{"formula": "silicon nitride wet-etch step in which aqueous H3O⁺ breaks the Si-N bond of the model cluster SiF3-N(SiH3)2 by acid hydrolysis", "case": "2 further explicit waters, etchant at 1 mol/L, associative path", "xc": "ωB97M-V/C-PCM//B3LYP-D4", "remark": "this method missed its lab check", "Gibbs energy change ΔG for forming the prereaction complex from the separated reactants at 25 °C [kJ/mol]": 42.1, "first transition-state free energy referenced to the reactants at infinite separation (silicon–oxygen bond formation, 25 °C) [kJ/mol]": 73.6, "ΔG(INT1, adduct) at 25 °C relative to separated reactants [kJ/mol]": 78.2, "Gibbs free energy of the second transition state (H transfer) relative to the separated reactants at 25 °C [kJ/mol]": 82.4, "relative Gibbs energy of the adduct INT2 (25 °C, separated reactants as zero) [kJ/mol]": 39.4, "free energy of adduct intermediate IM3 with respect to the isolated reactants at 25 °C [kJ/mol]": 45.7}
{"formula": "single Al adatom on a 1.5% biaxially compressed Al(111) surface", "xc": "RPBE", "remark": "not checked against measurements", "lowest hopping diffusion barrier [eV]": 0.028}
{"formula": "hexagonal La2O3", "sg": "P-3m1", "case": "Ge on La's site next to Ge on La's site, charge +1, spin 1/2, about C1 symmetry, nucleus: O with 1 Ge at 1.79 Å and 2 La at 2.44 to 2.45 Å, 2.74 Å from the atom with the most spin", "xc": "r2SCAN on HSE06 geometries", "remark": "this charge is never the stable one; in a test radical the isotropic part was over 25% off the all-electron value", "¹⁷O isotropic hyperfine coupling constant [MHz]": -46.0, "axial component of the ¹⁷O hyperfine tensor, (A∥ − A_iso)/2 [MHz]": -7.13}
{"formula": "bilayer of GaSe-type GaInSe2 (Se-In-Ga-Se from the bottom) on ZrSe2 sliding from AbC AbbA to AbC BccB stacking", "case": "sites lettered from the bottom, anions in capitals, strained to a common lattice", "xc": "HSE06-D3(BJ) on r2SCAN+rVV10 geometries", "remark": "not checked against measurements", "change in the vacuum-to-vacuum electric potential difference, top minus bottom [mV]": -34.3, "switchable vertical polarization in 2D (half the absolute difference in areal dipole density between the two states) [pC/m]": 0.152}
{"formula": "zinc-blende ZnS", "sg": "F-43m", "case": "interstitial Mn, in the growth that favours it most, with chemical potentials relative to the elements of -0.45 eV for Mn", "xc": "r2SCAN with HSE06 band edges", "remark": "a lower state may be missing; not checked against measurements", "formation energy in the +2 charge state with the Fermi level at the valence band maximum [eV]": -1.45, "formation energy in the +1 charge state with the Fermi level at the valence band maximum [eV]": 0.67, "formation energy in the 0 charge state with the Fermi level at the valence band maximum [eV]": 3.73, "formation energy in the -1 charge state with the Fermi level at the valence band maximum [eV]": 7.83, "defect formation energy at mid-gap [eV]": 1.93}
{"formula": "P-4m2 phase of GaAlAs2 with silicon substituted for 6.25% of its aluminum atoms (6.8×10²⁰ dopants per cm³)", "case": "ordered alloy, periodic array of neutral dopants, at the undoped r2SCAN lattice, no spin-orbit coupling", "xc": "LAK on r2SCAN geometries", "remark": "the same calculation in HSE06 missed its lab check", "optical effective mass along the c axis (undoped host, rigid bands, same electron concentration) [m₀]": 0.395, "Drude effective mass transverse to the c axis of the dopant-free host with the same number of electrons in rigid bands [m₀]": 0.337}
{"formula": "amorphous SiO2 with 4.1 OH per nm²", "case": "band of the Si-O stretch of OH bonded to Hf and Si (one mode per cell) at the reacting site after the step (O)2HfCl2* + H2O → (O)2HfCl(OH)* + HCl (earlier: HfCl4 binds at O-H and loses Cl as HCl, then the grafted group loses Cl as HCl to another O-H), 1.5 nm² cell", "xc": "PBEsol", "remark": "such values missed their lab check in r2SCAN+rVV10; one small patch, and a learned potential made the glass; the product may have lower forms", "harm. freq. [cm⁻¹]": 804}
{"formula": "Ru(0001)-p(2×2)-O (θ = 1/4, hcp sites)", "case": "N atom (bonded to 2 H and C, and to Ru of the surface) of intact adsorbed (3-aminopropyl)triethoxysilane, coverage 0.57 per nm²", "xc": "r2SCAN ΔSCF on r2SCAN+rVV10 geometries", "remark": "not checked against measurements", "core-level N 1s binding-energy shift (relative to N bonded to 2 H and C in gaseous APTES, after adding the adsorbate-free surface's work function) [eV]": 0.33, "initial-state part of the N 1s shift (relative to N bonded to 2 H and C in gaseous APTES, after adding the adsorbate-free surface's work function) [eV]": 3.14, "final-state (screening) part of the N 1s shift (relative to N bonded to 2 H and C in gaseous APTES, after adding the adsorbate-free surface's work function) [eV]": -2.81}
{"formula": "amorphous In-Zn-O with In:Zn = 2:1", "case": "O atom (bonded to 4 In; 3.53 Å from the defect) at an O vacancy (charge +2; the missing O was bonded to 2 In and 2 Zn; nearest metals Zn at 2.0 Å, In at 2.2 Å, Zn at 2.3 Å, In at 2.4 Å and In at 3.6 Å)", "xc": "HSE06 on r2SCAN geometries", "remark": "such values missed their lab check; a learned potential made the glass; includes a lasting rearrangement of the glass", "¹⁷O C_Q [MHz]": 1.96}
{"formula": "splitting of Cr(CO)5(N2)⁺ in vacuum into neutral Cr(CO)4(N2) and the CO cation", "xc": "ωB97M-V//ωB97X-D3(BJ)", "remark": "not checked against measurements; far from the other functionals", "energy of dissociation at 0 K [eV]": 8.32}
{"formula": "Al(CH3)3(ads) → Al(CH3)2(ads) + CH3(ads) on iPr-dad-precovered Al/Ni-terminated NiAl(110) (1.2 iPr-dad per nm²)", "case": "1.64 nm² cell, iPr-dad: 1,4-diisopropyl-1,4-diazabutadiene", "xc": "optB88-vdW//rev-vdW-DF2", "remark": "the same calculation in rev-vdW-DF2 missed its lab check on clean surfaces' barriers", "activation barrier relative to the adsorbed reactant [eV]": 0.30, "reverse activation barrier from the separately adsorbed products [eV]": 0.27, "transition-state energy relative to the gas-phase reactant [eV]": -0.87}
{"formula": "Ge", "case": "substitutional Si atom neighboring a substitutional Si atom, at the measured lattice, charge 0, D3d symmetry, local vibrational mode: the 2nd highest of 3, shared by the defect's Si and Si, 2-fold degenerate", "xc": "PBEsol", "harmonic frequency calculated in the 64-atom host supercell with one k-point [cm⁻¹]": 369}
{"formula": "fluorinated bixbyite Y2O3(111), F areal density 3.1 × 10¹⁴ cm⁻²", "case": "reaction YH3* → Y vacancy + YH3(g) at a top Y atom (originally bonded to 3 O and 3 F), 1.94 nm² cell", "xc": "RPBE//r2SCAN+rVV10", "remark": "not checked against measurements", "etch product desorption energy [eV]": 6.66}
{"formula": "10-cation-layer free-standing (0001) slab of hexagonal wurtzite ZnO (P63mc)", "case": "2×2 cell, with 2 × (F⁻ added on the positive face and H⁺ added on the negative face) per 36 Å² cell", "xc": "r2SCAN+rVV10", "remark": "not checked against measurements", "mean nearest-neighbor cation–anion distance in cation layer 7 from the polarization's positive face [Å]": 1.971, "mean nearest-neighbor cation–anion distance in cation layer 8 from the polarization's positive face [Å]": 1.971, "mean nearest-neighbor cation–anion distance in cation layer 9 from the polarization's positive face [Å]": 1.972, "mean nearest-neighbor cation–anion distance in cation layer 10 from the polarization's positive face [Å]": 1.956}
{"formula": "N1 V2", "sg": "P-31m", "case": "Mo diffusing by the vacancy mechanism, on V's site, paired with a vacancy of V", "xc": "optB86b-vdW on r2SCAN geometries", "remark": "not checked against measurements; a lower path may be missing; activation energies built on it missed their lab check", "migration barrier within the (001) plane [eV]": 2.61, "upper-bound activation energy for migration in three dimensions [eV]": 3.05, "highest saddle-point energy for solute jumps, relative to the most stable solute–vacancy pair [eV]": 2.43}
{"formula": "Ti(CH3)Cl3* + SiCl3* -> Ti(CH3)Cl2* + SiCl4* on Si/Ti-terminated Ti5Si3 (0001)", "xc": "harmonic transition-state theory on r2SCAN+rVV10//rev-vdW-DF2", "remark": "the same calculation in rev-vdW-DF2 missed its lab check on barriers; run without spin, with rev-vdW-DF2's change with spin added; the program warned about an electronic state; the path may rise further; only an estimate, as no saddle converged", "log10 of the forward reaction rate per site in s⁻¹ at unit coverages and 200 °C": -28.4, "log10 of the forward reaction rate per site in s⁻¹ at unit coverages and 300 °C": -20.8, "log10 of the forward reaction rate per site in s⁻¹ at unit coverages and 400 °C": -15.5, "lg(k_rev/s⁻¹) at 300 °C, site-normalised, unit coverages": -16.3}